Relaxed structures from a DFT study of Si on Sb's site in GaSb (F-43m)

They can include metastable forms and reference structures, such as a clean host or a free molecule. Learned potentials proposed many of the starting structures, and made any amorphous part.

A periodic cell (Ga128Sb127Si, charge -1), relaxed in HSE06:
256
Lattice="-12.2812 12.2812 12.2812 12.2812 -12.2812 12.2812 12.2812 12.2812 -12.2812" pbc="T T T"
Ga 9.211 9.207 -9.208
Ga 12.279 12.28 -9.209
Sb 7.674 10.745 -7.674
Sb 13.816 10.742 -7.676
Sb 10.742 13.816 -7.673
Ga 9.209 6.141 -6.14
Ga 6.135 9.215 -6.134
Ga 12.278 9.207 -6.141
Ga 9.203 12.284 -6.133
Ga 6.139 15.354 -6.137
Sb 4.605 4.607 -4.604
Sb 7.673 7.677 -4.604
Sb 13.817 7.664 -4.616
Sb 4.601 10.75 -4.598
Sb 10.743 10.745 -4.605
Sb 7.664 13.815 -4.594
Sb 4.602 16.884 -4.6
Ga 3.069 3.072 -3.069
Ga 9.211 3.073 -3.074
Ga 6.135 6.147 -3.066
Ga 12.278 6.139 -3.074
Ga 18.417 6.136 -3.076
Ga 9.204 9.215 -3.066
Ga 15.348 9.204 -3.077
Ga 12.278 12.282 -3.069
Ga 3.058 9.235 -3.046
Ga 6.116 12.293 -3.046
Ga 3.073 15.354 -3.048
Sb 1.534 4.609 -1.534
Sb 7.674 4.607 -1.536
Sb 13.815 4.604 -1.538
Sb 4.601 7.684 -1.531
Sb 10.743 7.676 -1.536
Sb 7.667 10.75 -1.532
Sb 13.816 10.743 -1.538
Sb 1.551 10.783 -1.498
Sb 4.568 13.8 -1.498
Sb 10.742 13.816 -1.534
Sb 1.518 16.85 -1.498
Sb 7.669 16.884 -1.532
Sb 4.602 19.951 -1.532
Sb 1.535 23.023 -1.534
Ga 9.211 0 -0.002
Ga 21.492 -0.003 0.001
Ga 6.139 3.072 0.001
Ga 12.279 3.072 -0.001
Ga 18.42 3.07 -0.002
Ga 3.065 6.15 0.005
Ga 9.203 6.148 0.002
Ga 15.35 6.14 -0.002
Ga 6.116 9.235 0.012
Ga 12.278 9.212 0
Ga 9.201 12.286 0.005
Ga 6.118 15.354 -0.002
Ga 3.073 18.399 -0.002
Ga 0.004 21.482 0.005
Ga 2.94 12.411 0.131
Ga 0.13 15.221 0.13
Sb 1.535 1.535 1.536
Sb 7.675 1.535 1.535
Sb 13.815 1.535 1.535
Sb 19.956 1.535 1.535
Sb -1.534 4.609 1.535
Sb 4.604 4.609 1.535
Sb 10.742 4.608 1.535
Sb 16.889 4.608 1.535
Sb 1.535 7.691 1.535
Sb 7.664 7.687 1.534
Sb 13.815 7.676 1.535
Sb 10.742 10.747 1.535
Sb 4.568 10.783 1.519
Si 1.535 13.816 1.536
Sb 7.66 13.816 1.536
Sb -1.499 16.849 1.519
Sb 1.535 19.941 1.536
Sb -1.535 23.024 1.536
Sb -1.499 10.783 1.552
Sb 4.568 16.849 1.552
Ga 0.13 12.411 2.941
Ga 2.94 15.221 2.941
Ga 15.35 -3.07 3.073
Ga 6.139 -0.002 3.07
Ga 12.279 -0.002 3.072
Ga 18.42 0 3.072
Ga -3.07 3.072 3.07
Ga 3.071 3.072 3.072
Ga 9.211 3.07 3.073
Ga 15.352 3.072 3.071
Ga 0.004 6.15 3.066
Ga 6.139 6.144 3.073
Ga 12.281 6.139 3.072
Ga -3.047 9.235 3.059
Ga 3.073 9.233 3.073
Ga 9.207 9.211 3.073
Ga 6.118 12.278 3.074
Ga 12.279 12.279 3.072
Ga 9.201 15.346 3.066
Ga -3.049 15.354 3.074
Ga -0.003 18.399 3.074
Ga 6.116 18.397 3.059
Ga 3.065 21.482 3.066
Sb 10.743 -4.606 4.607
Sb 16.887 -4.605 4.607
Sb 7.674 -1.537 4.607
Sb 13.815 -1.534 4.609
Sb 4.608 1.536 4.609
Sb 10.746 1.535 4.609
Sb 16.885 1.535 4.609
Sb -4.605 4.607 4.606
Sb 1.535 4.609 4.605
Sb 7.676 4.606 4.607
Sb 13.816 4.604 4.609
Sb -1.532 7.684 4.602
Sb 4.602 7.681 4.603
Sb 10.745 7.674 4.607
Sb -4.599 10.75 4.602
Sb 7.67 10.748 4.603
Sb 13.815 10.743 4.609
Sb 1.518 10.783 4.569
Sb -1.499 13.8 4.569
Sb 4.568 13.832 4.569
Sb 10.742 13.816 4.605
Sb 1.551 16.849 4.569
Sb -4.601 16.884 4.603
Sb 7.667 16.883 4.603
Sb 4.601 19.949 4.603
Sb -1.533 19.951 4.603
Ga 15.348 -6.133 6.148
Ga 6.135 -3.076 6.137
Ga 12.278 -3.069 6.145
Ga 3.069 -0.002 6.14
Ga 9.211 -0.003 6.145
Ga 15.346 0.005 6.15
Ga 0 3.073 6.14
Ga 6.147 3.068 6.148
Ga 12.285 3.065 6.15
Ga -3.067 6.147 6.136
Ga 3.072 6.145 6.14
Ga 9.215 6.136 6.147
Ga 15.354 6.14 6.144
Ga -6.135 9.215 6.136
Ga 0.011 9.235 6.116
Ga 6.141 9.21 6.142
Ga 12.283 9.203 6.148
Ga -3.047 12.293 6.117
Ga 3.073 12.278 6.119
Ga 9.206 12.278 6.14
Ga 6.116 15.34 6.117
Ga -6.138 15.354 6.14
Ga -0.003 15.354 6.119
Ga 3.058 18.397 6.117
Sb 10.744 -7.675 7.675
Sb 7.674 -4.607 7.675
Sb 13.817 -4.594 7.687
Sb 4.605 -1.537 7.675
Sb 10.748 -1.532 7.681
Sb 1.534 1.535 7.676
Sb 7.686 1.537 7.687
Sb 13.816 1.535 7.691
Sb -1.537 4.607 7.675
Sb 4.606 4.606 7.677
Sb 10.749 4.602 7.684
Sb -4.605 7.677 7.674
Sb 1.533 7.687 7.665
Sb 7.677 7.674 7.678
Sb 13.814 7.664 7.687
Sb -7.675 10.745 7.675
Sb -1.532 10.749 7.668
Sb 4.602 10.748 7.671
Sb 10.745 10.744 7.677
Sb -4.595 13.815 7.665
Sb 1.535 13.816 7.661
Sb 7.664 13.817 7.665
Sb -1.533 16.883 7.67
Sb 4.601 16.883 7.669
Ga 12.278 -6.136 9.212
Ga 9.209 -3.071 9.21
Ga 6.144 -0.002 9.212
Ga 12.278 -0.003 9.233
Ga -3.075 3.073 9.212
Ga 3.071 3.07 9.212
Ga 9.234 3.059 9.235
Ga -6.141 6.141 9.21
Ga 0.001 6.148 9.204
Ga 6.146 6.136 9.216
Ga 12.292 6.116 9.236
Ga -9.209 9.207 9.212
Ga -3.067 9.215 9.205
Ga 3.072 9.211 9.207
Ga 9.215 9.204 9.216
Ga -6.134 12.283 9.204
Ga 0.004 12.286 9.202
Ga 6.139 12.278 9.208
Ga 12.281 12.278 9.212
Ga 3.065 15.346 9.202
Ga 9.203 15.349 9.204
Sb 7.674 -7.675 10.745
Sb 4.606 -4.606 10.744
Sb 10.748 -4.6 10.749
Sb 7.68 -1.532 10.749
Sb 4.608 1.535 10.747
Sb 1.534 4.609 10.743
Sb -1.537 7.677 10.744
Sb 4.606 7.675 10.746
Sb -4.606 10.745 10.744
Sb 1.534 10.747 10.743
Sb 7.676 10.744 10.746
Sb -7.674 13.816 10.743
Sb -1.535 13.816 10.743
Sb 4.604 13.816 10.743
Sb 10.743 13.816 10.743
Sb 10.782 1.552 10.783
Sb 7.683 4.602 10.75
Sb 10.749 7.668 10.75
Ga 12.279 -9.21 12.28
Ga 9.211 -6.137 12.279
Ga 6.144 -3.069 12.278
Ga 12.278 -3.047 12.279
Ga 3.07 -0.001 12.28
Ga 9.233 -0.003 12.279
Ga -0.002 3.072 12.28
Ga 6.149 3.065 12.286
Ga -3.075 6.14 12.279
Ga 3.071 6.14 12.282
Ga 9.235 6.116 12.293
Ga -6.142 9.207 12.279
Ga -0.001 9.212 12.279
Ga 6.147 9.203 12.284
Ga -9.21 12.28 12.28
Ga 3.071 12.279 12.28
Sb 7.686 -4.594 13.818
Sb 4.608 -1.534 13.816
Sb 1.534 1.535 13.816
Sb 7.691 1.535 13.817
Sb -1.539 4.604 13.817
Sb 4.608 4.604 13.817
Sb -4.618 7.664 13.818
Sb 1.534 7.676 13.817
Sb 7.686 7.664 13.815
Sb -7.677 10.743 13.817
Sb -1.539 10.743 13.817
Sb 4.608 10.743 13.816
Ga 6.147 -6.133 15.349
Ga 6.149 0.005 15.347
Ga -3.079 9.204 15.35
Ga 3.072 -3.07 15.351
Ga 3.07 3.072 15.353
Ga -0.003 6.14 15.351
Ga 6.144 6.14 15.355
Sb 4.606 -4.605 16.887
Sb 4.608 1.535 16.886
Sb 1.535 4.608 16.89
Ga 3.071 0 18.421
Ga -0.003 3.07 18.421
Ga -3.077 6.136 18.418
Sb 1.534 1.535 19.957

A periodic cell (Ga128Sb127Si, charge -1), relaxed in DD-r2SCAN (6.5% exact exchange):
256
Lattice="-12.2437 12.2437 12.2437 12.2437 -12.2437 12.2437 12.2437 12.2437 -12.2437" pbc="T T T"
Ga 9.183 9.179 -9.18
Ga 12.242 12.243 -9.181
Sb 7.651 10.712 -7.65
Sb 13.774 10.71 -7.653
Sb 10.71 13.774 -7.649
Ga 9.182 6.123 -6.121
Ga 6.117 9.187 -6.115
Ga 12.24 9.179 -6.122
Ga 9.175 12.246 -6.114
Ga 6.121 15.307 -6.118
Sb 4.592 4.593 -4.59
Sb 13.775 7.641 -4.603
Sb 7.65 7.654 -4.59
Sb 4.587 10.717 -4.583
Sb 10.711 10.712 -4.59
Sb 7.64 13.773 -4.579
Sb 4.588 16.832 -4.585
Ga 3.06 3.063 -3.06
Ga 9.183 3.064 -3.064
Ga 6.117 6.128 -3.056
Ga 12.24 6.121 -3.064
Ga 18.36 6.117 -3.067
Ga 9.176 9.187 -3.056
Ga 15.302 9.175 -3.068
Ga 3.049 9.207 -3.036
Ga 6.097 12.255 -3.036
Ga 3.063 15.307 -3.038
Sb 22.953 1.531 -1.533
Sb 1.53 4.595 -1.529
Sb 7.651 4.593 -1.531
Sb 13.774 4.59 -1.533
Sb 4.587 7.66 -1.526
Sb 10.711 7.653 -1.531
Sb 7.644 10.717 -1.526
Sb 13.774 10.71 -1.533
Sb 1.546 10.751 -1.493
Sb 4.553 13.758 -1.493
Sb 10.71 13.774 -1.529
Sb 1.514 16.798 -1.493
Sb 7.646 16.832 -1.527
Sb 4.588 19.89 -1.527
Sb 1.53 22.954 -1.529
Ga 3.062 -0.001 -0.001
Ga 9.183 0 -0.002
Ga 15.306 -0.002 -0.001
Ga 21.427 -0.002 0.001
Ga 6.121 3.063 0.001
Ga 12.242 3.063 -0.001
Ga 18.364 3.061 -0.002
Ga 3.056 6.131 0.005
Ga 9.175 6.129 0.003
Ga 15.304 6.121 -0.002
Ga 6.097 9.207 0.012
Ga 12.241 9.184 0.001
Ga 9.173 12.248 0.005
Ga 6.099 15.307 -0.002
Ga 3.063 18.343 -0.002
Ga 0.004 21.417 0.005
Ga 2.929 12.375 0.132
Ga 0.131 15.173 0.132
Sb 10.71 -1.534 1.531
Sb 1.53 1.53 1.531
Sb 7.652 1.53 1.531
Sb 13.774 1.53 1.531
Sb 19.895 1.53 1.531
Sb -1.53 4.595 1.531
Sb 4.59 4.595 1.531
Sb 10.71 4.595 1.53
Sb 16.838 4.595 1.531
Sb 1.53 7.668 1.531
Sb 7.64 7.664 1.529
Sb 13.774 7.652 1.531
Sb 10.71 10.714 1.531
Sb -1.493 10.751 1.547
Sb 4.553 10.751 1.515
Si 1.53 13.774 1.531
Sb 7.637 13.774 1.531
Sb -1.493 16.798 1.515
Sb 4.553 16.798 1.547
Sb 1.53 19.881 1.531
Sb -1.53 22.954 1.531
Ga 0.131 12.375 2.93
Ga 2.929 15.173 2.93
Ga -3.037 9.207 3.05
Ga 6.097 18.341 3.05
Ga 15.304 -3.06 3.064
Ga 6.121 -0.002 3.061
Ga 12.242 -0.002 3.062
Ga 18.364 0 3.064
Ga -3.061 3.063 3.061
Ga 3.062 3.062 3.063
Ga 9.183 3.061 3.064
Ga 15.306 3.062 3.063
Ga 0.004 6.131 3.057
Ga 6.121 6.126 3.064
Ga 12.244 6.121 3.064
Ga 3.063 9.205 3.064
Ga 9.178 9.184 3.064
Ga 6.099 12.241 3.064
Ga 12.242 12.242 3.063
Ga -3.039 15.307 3.064
Ga 9.173 15.3 3.057
Ga -0.003 18.343 3.064
Ga 3.056 21.417 3.057
Sb 10.711 -4.592 4.593
Sb 16.836 -4.591 4.594
Sb 7.651 -1.532 4.593
Sb 13.774 -1.529 4.595
Sb 4.594 1.531 4.595
Sb 10.714 1.53 4.595
Sb 16.834 1.531 4.595
Sb -4.591 4.593 4.593
Sb 1.53 4.595 4.591
Sb 7.653 4.592 4.594
Sb 13.774 4.59 4.595
Sb -1.527 7.66 4.588
Sb 4.588 7.658 4.589
Sb 10.712 7.651 4.594
Sb -4.584 10.717 4.588
Sb 7.646 10.716 4.589
Sb 13.773 10.71 4.595
Sb 1.514 10.751 4.554
Sb -1.493 13.758 4.554
Sb 4.553 13.79 4.554
Sb 10.71 13.774 4.591
Sb -4.586 16.832 4.589
Sb 1.546 16.798 4.554
Sb 7.644 16.831 4.588
Sb -1.528 19.89 4.589
Sb 4.587 19.888 4.588
Ga 15.302 -6.114 6.13
Ga 6.117 -3.067 6.118
Ga 12.24 -3.06 6.126
Ga 3.06 -0.002 6.121
Ga 9.183 -0.003 6.126
Ga 15.299 0.005 6.131
Ga 0 3.063 6.121
Ga 6.129 3.059 6.13
Ga 12.248 3.056 6.131
Ga -3.057 6.128 6.118
Ga 3.063 6.126 6.121
Ga 9.187 6.117 6.129
Ga 15.307 6.121 6.126
Ga -6.116 9.187 6.118
Ga 0.011 9.207 6.098
Ga 6.122 9.182 6.123
Ga 12.246 9.175 6.13
Ga 3.063 12.241 6.1
Ga 9.178 12.241 6.121
Ga -3.037 12.255 6.098
Ga -6.118 15.307 6.121
Ga -0.003 15.307 6.1
Ga 6.097 15.293 6.098
Ga 3.049 18.341 6.098
Sb 1.529 7.664 7.641
Sb -1.527 10.717 7.645
Sb 4.588 10.716 7.647
Sb -4.58 13.773 7.641
Sb 1.53 13.774 7.637
Sb 7.64 13.776 7.641
Sb -1.528 16.832 7.647
Sb 4.587 16.831 7.645
Sb 10.711 -7.651 7.652
Sb 7.65 -4.593 7.651
Sb 13.775 -4.58 7.664
Sb 4.592 -1.532 7.652
Sb 10.716 -1.528 7.658
Sb 1.53 1.53 7.653
Sb 7.663 1.532 7.664
Sb 13.774 1.53 7.668
Sb -1.532 4.593 7.652
Sb 4.593 4.592 7.654
Sb 10.716 4.588 7.661
Sb 13.772 7.641 7.664
Sb -4.59 7.654 7.651
Sb 7.653 7.651 7.654
Sb -7.651 10.712 7.652
Sb 10.712 10.711 7.654
Ga 12.24 -6.118 9.184
Ga 9.181 -3.062 9.182
Ga -0.003 0 9.184
Ga 6.125 -0.003 9.184
Ga 12.24 -0.003 9.205
Ga 9.207 3.049 9.208
Ga -3.065 3.064 9.184
Ga 3.063 3.06 9.184
Ga -6.122 6.123 9.182
Ga 0.002 6.129 9.176
Ga 6.128 6.117 9.188
Ga 12.255 6.097 9.208
Ga -9.18 9.179 9.184
Ga -3.057 9.187 9.177
Ga 3.063 9.184 9.179
Ga 9.187 9.176 9.188
Ga -6.115 12.246 9.176
Ga 0.004 12.249 9.174
Ga 6.12 12.241 9.179
Ga 3.056 15.3 9.174
Ga 9.175 15.302 9.176
Sb 7.651 -7.651 10.712
Sb 4.592 -4.592 10.712
Sb 10.716 -4.586 10.717
Sb 7.657 -1.528 10.716
Sb 4.594 1.53 10.715
Sb 1.53 4.594 10.71
Sb 7.66 4.588 10.717
Sb 10.716 7.645 10.717
Sb -1.532 7.653 10.712
Sb 4.593 7.651 10.713
Sb -4.591 10.712 10.712
Sb 1.53 10.714 10.71
Sb 7.653 10.711 10.713
Sb -7.65 13.774 10.71
Sb -1.53 13.774 10.71
Sb 4.59 13.774 10.71
Sb 10.75 1.547 10.751
Ga 12.242 -9.182 12.243
Ga 9.183 -6.118 12.241
Ga 6.125 -3.06 12.241
Ga 12.24 -3.039 12.241
Ga 3.062 -0.002 12.243
Ga 9.205 -0.003 12.241
Ga -0.002 3.062 12.243
Ga 6.13 3.056 12.249
Ga -3.065 6.121 12.241
Ga 3.063 6.121 12.244
Ga -6.123 9.179 12.241
Ga 0 9.184 12.242
Ga 6.129 9.175 12.246
Ga 9.207 6.097 12.256
Sb 7.663 -4.58 13.776
Sb 4.594 -1.529 13.775
Sb 1.53 1.53 13.775
Sb 7.667 1.53 13.775
Sb -1.534 4.59 13.774
Sb 4.594 4.59 13.775
Sb -4.603 7.641 13.776
Sb 7.663 7.641 13.773
Sb 1.53 7.652 13.775
Sb -7.654 10.71 13.774
Sb 4.594 10.71 13.774
Ga 6.129 -6.114 15.303
Ga 3.063 -3.06 15.305
Ga 6.13 0.005 15.3
Ga 3.062 3.062 15.307
Ga -0.003 6.121 15.305
Ga 6.125 6.121 15.308
Ga -3.069 9.175 15.303
Sb 4.593 -4.59 16.836
Sb 4.594 1.531 16.834
Sb 1.53 4.595 16.839
Ga 3.063 0 18.365
Ga -0.003 3.061 18.365
Ga -3.068 6.117 18.361
Sb 1.53 1.53 19.896
Ga 0 -0.002 21.428

A periodic cell (Ga128Sb127Si, charge -1), relaxed in r2SCAN:
256
Lattice="-12.2643 12.2643 12.2643 12.2643 -12.2643 12.2643 12.2643 12.2643 -12.2643" pbc="T T T"
Ga 9.199 9.194 -9.195
Ga 12.262 12.263 -9.196
Sb 7.664 10.73 -7.663
Sb 13.797 10.728 -7.666
Sb 10.728 13.797 -7.662
Ga 9.197 6.133 -6.131
Ga 6.127 9.203 -6.125
Ga 12.261 9.194 -6.133
Ga 9.19 12.267 -6.124
Ga 6.131 15.333 -6.128
Sb 4.6 4.601 -4.598
Sb 7.663 7.667 -4.597
Sb 13.798 7.653 -4.611
Sb 4.595 10.735 -4.591
Sb 10.729 10.73 -4.598
Sb 7.653 13.796 -4.587
Sb 4.596 16.86 -4.593
Ga 3.065 3.068 -3.065
Ga 9.199 3.069 -3.07
Ga 6.127 6.139 -3.061
Ga 12.261 6.131 -3.07
Ga 18.391 6.128 -3.072
Ga 9.191 9.203 -3.061
Ga 15.328 9.191 -3.073
Ga 3.054 9.223 -3.041
Ga 6.107 12.276 -3.041
Ga 3.068 15.333 -3.043
Sb 22.992 1.533 -1.536
Sb 1.533 4.602 -1.532
Sb 7.664 4.601 -1.534
Sb 13.797 4.598 -1.536
Sb 4.595 7.673 -1.529
Sb 10.729 7.666 -1.534
Sb 7.657 10.735 -1.529
Sb 13.797 10.728 -1.536
Sb 1.549 10.77 -1.494
Sb 4.56 13.781 -1.494
Sb 10.728 13.797 -1.532
Sb 1.516 16.825 -1.494
Sb 7.659 16.86 -1.53
Sb 4.596 19.924 -1.53
Sb 1.533 22.992 -1.532
Ga 3.067 -0.001 -0.001
Ga 9.199 0 -0.002
Ga 15.332 -0.002 -0.001
Ga 21.463 -0.002 0.001
Ga 6.131 3.068 0.001
Ga 12.262 3.068 -0.001
Ga 18.395 3.066 -0.002
Ga 3.061 6.141 0.005
Ga 9.19 6.14 0.003
Ga 15.33 6.131 -0.002
Ga 6.107 9.223 0.012
Ga 12.262 9.199 0.001
Ga 9.189 12.269 0.005
Ga 6.109 15.333 -0.002
Ga 3.068 18.374 -0.002
Ga 0.004 21.453 0.005
Ga 2.933 12.397 0.133
Ga 0.132 15.198 0.133
Sb 10.728 -1.536 1.534
Sb 1.533 1.533 1.533
Sb 7.665 1.533 1.533
Sb 13.797 1.533 1.533
Sb 19.929 1.533 1.533
Sb -1.532 4.602 1.533
Sb 4.598 4.602 1.533
Sb 10.728 4.602 1.533
Sb 16.866 4.602 1.534
Sb 1.533 7.681 1.533
Sb 7.653 7.677 1.532
Sb 13.797 7.665 1.533
Sb 10.728 10.732 1.534
Sb -1.495 10.77 1.55
Sb 4.56 10.77 1.517
Si 1.533 13.797 1.533
Sb 7.649 13.797 1.533
Sb -1.495 16.825 1.517
Sb 4.56 16.825 1.55
Sb 1.533 19.914 1.533
Sb -1.532 22.992 1.533
Ga 0.132 12.397 2.934
Ga 2.933 15.198 2.934
Ga 15.33 -3.065 3.069
Ga 6.131 -0.002 3.066
Ga 12.262 -0.002 3.068
Ga 18.395 0 3.069
Ga -3.066 3.068 3.066
Ga 3.067 3.067 3.068
Ga 9.199 3.066 3.069
Ga 15.332 3.068 3.068
Ga 0.004 6.141 3.062
Ga 6.131 6.136 3.069
Ga 12.264 6.131 3.069
Ga -3.042 9.223 3.055
Ga 3.068 9.221 3.069
Ga 9.194 9.199 3.069
Ga 6.109 12.262 3.069
Ga 12.263 12.263 3.068
Ga -3.044 15.333 3.069
Ga 9.189 15.326 3.062
Ga -0.003 18.374 3.069
Ga 6.107 18.372 3.055
Ga 3.061 21.453 3.062
Sb 10.729 -4.6 4.6
Sb 16.864 -4.598 4.601
Sb 7.664 -1.535 4.6
Sb 13.797 -1.532 4.603
Sb 4.602 1.533 4.603
Sb 10.732 1.533 4.603
Sb 16.862 1.533 4.603
Sb -4.599 4.601 4.6
Sb 1.533 4.602 4.598
Sb 7.666 4.6 4.601
Sb 13.797 4.598 4.603
Sb -1.53 7.673 4.596
Sb 4.596 7.671 4.596
Sb 10.73 7.664 4.601
Sb -4.592 10.735 4.596
Sb 7.659 10.734 4.596
Sb 13.796 10.728 4.603
Sb 1.516 10.77 4.561
Sb -1.495 13.781 4.561
Sb 4.56 13.814 4.561
Sb 10.728 13.797 4.598
Sb 1.549 16.825 4.561
Sb -4.594 16.86 4.596
Sb 7.657 16.86 4.596
Sb -1.531 19.924 4.596
Sb 4.595 19.922 4.596
Ga 15.328 -6.125 6.14
Ga 6.127 -3.073 6.128
Ga 12.261 -3.065 6.136
Ga 3.065 -0.002 6.132
Ga 9.199 -0.003 6.136
Ga 15.325 0.005 6.142
Ga 0 3.068 6.132
Ga 6.139 3.064 6.14
Ga 12.269 3.061 6.142
Ga -3.062 6.139 6.128
Ga 3.068 6.136 6.132
Ga 9.202 6.128 6.139
Ga 15.333 6.131 6.137
Ga -6.126 9.203 6.128
Ga 0.011 9.223 6.108
Ga 6.132 9.198 6.133
Ga 12.266 9.191 6.14
Ga -3.042 12.276 6.108
Ga 3.068 12.262 6.11
Ga 9.194 12.262 6.132
Ga -6.129 15.333 6.132
Ga -0.003 15.333 6.11
Ga 6.107 15.319 6.108
Ga 3.054 18.372 6.108
Sb 1.533 13.797 7.65
Sb 10.729 -7.664 7.665
Sb 7.663 -4.601 7.664
Sb 13.798 -4.587 7.677
Sb 4.6 -1.535 7.665
Sb 10.734 -1.53 7.671
Sb 1.533 1.533 7.666
Sb 7.677 1.534 7.677
Sb 13.797 1.533 7.681
Sb -1.534 4.601 7.665
Sb 4.601 4.6 7.666
Sb 10.735 4.595 7.674
Sb -4.598 7.667 7.664
Sb 1.531 7.677 7.654
Sb 7.666 7.664 7.667
Sb 13.795 7.653 7.677
Sb -7.664 10.73 7.665
Sb -1.53 10.735 7.658
Sb 4.596 10.734 7.66
Sb 10.73 10.729 7.666
Sb -4.588 13.796 7.654
Sb 7.653 13.799 7.654
Sb -1.53 16.86 7.66
Sb 4.595 16.86 7.658
Ga 12.261 -6.128 9.2
Ga 9.197 -3.067 9.198
Ga -0.003 0 9.199
Ga 6.136 -0.003 9.2
Ga 12.261 -0.003 9.221
Ga -3.07 3.069 9.2
Ga 3.068 3.066 9.199
Ga 9.223 3.054 9.224
Ga -6.132 6.133 9.198
Ga 0.002 6.14 9.191
Ga 6.138 6.128 9.203
Ga 12.276 6.107 9.224
Ga -9.196 9.194 9.2
Ga -3.062 9.203 9.192
Ga 3.068 9.199 9.195
Ga 9.202 9.192 9.203
Ga -6.125 12.267 9.191
Ga 0.004 12.269 9.19
Ga 6.131 12.262 9.195
Ga 3.061 15.326 9.19
Ga 9.19 15.328 9.191
Sb 7.664 -7.664 10.73
Sb 4.6 -4.6 10.73
Sb 10.734 -4.593 10.735
Sb 7.671 -1.53 10.735
Sb 4.602 1.533 10.733
Sb 1.532 4.602 10.728
Sb 7.673 4.595 10.735
Sb -1.534 7.666 10.73
Sb 4.6 7.664 10.731
Sb 10.735 7.657 10.735
Sb -4.599 10.73 10.73
Sb 1.533 10.732 10.728
Sb 7.666 10.729 10.731
Sb -7.662 13.797 10.728
Sb -1.532 13.797 10.728
Sb 4.598 13.797 10.728
Sb 10.769 1.55 10.77
Ga 12.262 -9.197 12.263
Ga 9.199 -6.128 12.262
Ga 6.136 -3.065 12.262
Ga 12.261 -3.044 12.262
Ga 3.067 -0.002 12.263
Ga 9.22 -0.003 12.262
Ga -0.002 3.068 12.263
Ga 6.141 3.061 12.27
Ga -3.07 6.131 12.262
Ga 3.068 6.131 12.265
Ga 9.223 6.107 12.276
Ga -6.134 9.194 12.262
Ga 0 9.199 12.263
Ga 6.139 9.191 12.267
Sb 7.677 -4.587 13.799
Sb 4.602 -1.532 13.798
Sb 1.533 1.533 13.798
Sb 7.68 1.533 13.798
Sb -1.537 4.598 13.798
Sb 4.602 4.598 13.798
Sb -4.611 7.653 13.799
Sb 1.533 7.665 13.798
Sb 7.677 7.653 13.796
Sb -7.667 10.728 13.798
Sb 4.602 10.728 13.797
Ga 6.139 -6.125 15.329
Ga 3.068 -3.065 15.33
Ga 6.141 0.005 15.326
Ga 3.067 3.068 15.332
Ga -0.003 6.131 15.33
Ga 6.136 6.131 15.334
Ga -3.074 9.191 15.328
Sb 4.601 -4.598 16.865
Sb 4.602 1.533 16.863
Sb 1.533 4.602 16.867
Ga 3.068 0 18.396
Ga -0.003 3.066 18.396
Ga -3.073 6.128 18.392
Sb 1.533 1.533 19.93
Ga 0 -0.002 21.464
